Calculated properties

amorphous InGaZnO4, In atom (neighbours O at 2.06, 2.07, 2.11 and 2.64 Å; nearest metal Ga at 3.28 Å; 1.91 Å from the defect) with the most spin in its sphere at an O vacancy (charge +1; the missing O was bonded to 2 In and 1 Ga; nearest metals In at 1.9 Å, In at 2.0 Å, Ga at 2.6 Å, Ga at 2.7 Å and In at 3.5 Å) by r2SCAN meta-GGA (remark: a learned potential made the glass) => s-projected atomic spin population (PAW sphere) 0.092 electrons, p-orbital spin population in the atom's PAW sphere 0.071 electrons, spin-up minus spin-down d occupation in the atom's PAW sphere 0.002 electrons
dried amorphous SiO2, with strained, exposed Si and 1.4 free OH per nm², reaction O-H* + Ru(tmm)(CO)3 → O-Ru(CO)3(tmm·H)* (Ru(tmm)(CO)3 = tricarbonyl(trimethylenemethane)ruthenium), 1.45 nm² cell by HSE06-D3(BJ)//r2SCAN+rVV10 (remark: not checked against measurements; one patch of a glass that a learned potential made; the slab has a lower form) => adsorbed-product state energy with respect to the isolated reactants -0.83 eV
HF* → F* + H* on F-precovered Ru(0001) (9.8 F atoms/nm²), slab cell with a surface area of 1.02 nm² by RPBE//rev-vdW-DF2 (remark: an adsorbed state may be short-lived; the barrier may be too high, as the path starts above the reactants' lowest state; the layer rearranges into a higher form than its reference, and a lower one may exist) => activation barrier relative to the adsorbed reactant 1.65 eV
monoclinic HfO2 (space group P21/c), vanadium (V, which isn't a vacancy) on Hf's site, net spin 2 μB at charge -1 and 3 μB at charge -2 by r2SCAN meta-GGA (remark: such values missed their lab check) => Franck–Condon relaxation energy in charge state -1 after a vertical transition from charge state -2 0.99 eV, Huang–Rhys factor on the q = -1 potential energy surface, starting from the q = -2 structure 22, effective mode energy in charge state -1, one-dimensional -1/-2 configuration coordinate 37 meV, effective mode energy in charge state -2, one-dimensional -1/-2 configuration coordinate 34 meV
phenol adsorbed on bare Si(100), with buckled dimers (p(2×2)), 0.85 intact molecules per nm² by rev-vdW-DF2//r2SCAN+rVV10 (remark: the same calculation in r2SCAN+rVV10 missed its lab check) => adsorption energy, negative when adsorption is favourable -1.46 eV
non-crystalline In–Ga–Zn oxide with [In]:[Ga]:[Zn] = 1:3:2, Ga atom (bonded to 3 O; to 4 O without the defect; 2.42 Å from the defect) at an O vacancy holding one H (charge +1; as H on metal; the missing O was bonded to 2 Ga and 1 Zn; nearest metals Ga at 1.9 Å, Zn at 1.9 Å, Ga at 2.4 Å, Ga at 3.7 Å and Zn at 3.9 Å) by r2SCAN meta-GGA (remark: such values missed their lab check; a learned potential made the glass) => quadrupole interaction constant C_Q of the ⁷¹Ga nucleus 59.9 MHz, EFG asymmetry parameter η 0.42
perovskite (BaTiO$_3$)_8 cell with Mg occupying 1 and Ta occupying 2 of the Ti positions, most stable configuration found, fully relaxed, monoclinic Cm, pseudocubic a ≤ b ≤ c by DFT (PBEsol) (remark: not checked against measurements; the cell is polar, so this may be a frozen ferroelectric's response; includes local shifts around the defects) => ionic contribution to the polarization based on formal charges 14.7 μC/cm2
an isolated pair of neutral S and Cu atoms, lowest electronic state found, relative to the separate atoms by scalar-relativistic ωB97M-V (remark: not checked against measurements) => interaction energy ΔE$_{int}$ at 0.2 Å 8810.1 eV, interaction energy ΔE$_{int}$ at 0.25 Å 5505.8 eV, interaction energy ΔE$_{int}$ at 0.3 Å 3586.9 eV, interaction energy ΔE$_{int}$ at 0.35 Å 2404.0 eV, interaction energy ΔE$_{int}$ at 0.4 Å 1668.7 eV, interaction energy ΔE$_{int}$ at 0.45 Å 1201.2 eV